Simulation summary

We ran EAM (force field) on orthorhombic NiPdCo$_6$ [Pmm2, No. 25] and found that its softest optical mode frequency at q = 0 (negative if unstable) is 79.38 cm^-1.
When MgAuSb [P63mc] is calculated with PBEsol, the softest optical mode frequency at q = 0 (negative if unstable) is 31.46 cm^-1.